compound, symmetry, theory, result
monoclinic thallium rhodium tungsten oxide (Tl₂RhW₃O₁₂), #12, DFT-r2SCAN, Rh local moment 0.50 μB
monoclinic CrZn₂SbO₆, #11, r2SCAN+U, Cr local moment 2.46 μB
TiGaSb, P4/nmm, DFT-r2SCAN, Ti local moment 0.36 μB
tetragonal TaNiRhGa intermetallic, #119, DFT-r2SCAN, Ta local moment 0.14 μB; Ni local moment 0.60 μB; Rh local moment 0.21 μB; Ga local moment 0.04 μB
rhombohedral Ag₆IF₁₂, #148, DFT-r2SCAN, Ag local moment 0.11 μB
monoclinic MnCo₂ intermetallic, #12, DFT-r2SCAN, Mn local moment 3.43 μB
monoclinic C₁₄H₉CuNO₅, #4, r2SCAN+rVV10, Cu local moment 0.69 μB
TiNiRuAl, F-43m, DFT-r2SCAN, Ti local moment 0.10 μB; Ni local moment 0.50 μB; Ru local moment 0.18 μB
tetragonal nickel iridium germanide (Ni₉IrGe₂), #123, DFT-r2SCAN, Ir local moment 0.80 μB
tetragonal NpB₄H₁₆, #137, r2SCAN+rVV10, Np local moment 2.58 μB
monoclinic PaTl₂Sb₂S₆, #12, r2SCAN+rVV10, Pa local moment 0.92 μB
triclinic potassium silver molybdenum bromide (KAg₂MoBr₈), #2, r2SCAN+U+rVV10, Mo local moment 2.12 μB
orthorhombic Zr₄Co₃Ni intermetallic, #25, DFT-r2SCAN, Ni local moment -0.04 μB
tetragonal cesium neptunium fluoride (Cs₂NpF₈), #139, DFT-r2SCAN, Np local moment 0.94 μB
monoclinic lithium cerium uranium selenide (Li₃Ce₂USe₆), #12, DFT-r2SCAN, Ce local moment 1.05 μB; U local moment 2.61 μB
YTa2Fe3, P4/mmm, DFT-r2SCAN, Y local moment -0.14 μB; Ta local moment -0.05 μB
tetragonal CoNi₂Pt₉ intermetallic, #123, DFT-r2SCAN, Co local moment 2.30 μB; Ni local moment 1.03 μB
cubic Fe₃Co₅ intermetallic, #229, DFT-r2SCAN, Fe local moment 3.05 μB
monoclinic potassium strontium manganese bromide (KSrMnBr₅), #15, r2SCAN+U+rVV10, Mn local moment 4.43 μB
monoclinic Sc₄PdGa intermetallic, #8, DFT-r2SCAN, Pd local moment 0.05 μB
monoclinic cesium copper vanadium bromide (CsCu₂VBr₈), #12, r2SCAN+rVV10, Cu local moment -0.36 μB; V local moment 1.53 μB
monoclinic NH₄YbP₂O₇, #14, DFT-r2SCAN, Yb local moment 0.95 μB
hexagonal gallium vanadium oxide (GaVO₃), #194, r2SCAN+U, V local moment 1.62 μB
monoclinic Fe₆Rh₅Pt intermetallic, #10, DFT-r2SCAN, Pt local moment 0.50 μB